Simulation summary

amorphous SiO2 with 4.1 OH per nm², reaction O-H* + AlMe3 → O-AlMe2* + CH4 (AlMe3 = trimethylaluminium) at a full inhibitor layer of (dimethylamino)trimethylsilane (bound by SiMe3(NMe2) + H* → SiC3H9* + C2H7N; 2.8 per nm²), less one molecule per cell,, 1.45 nm² cell / HSE06-D3(BJ)//r2SCAN+rVV10 (remark: not checked against measurements; one patch of a glass that a learned potential made; the slab has a lower form) / transition-state energy (relative to the separated reactants) -0.22 eV / activation barrier (from the adsorbed state) 0.72 eV / shift of the transition-state energy by the inhibitor (inhibited less uninhibited surface, each at its best site) 0.66 eV / reaction energy (from the separated reactants to the adsorbed products) -2.55 eV / reaction energy (from the separated reactants to the separated products) -2.33 eV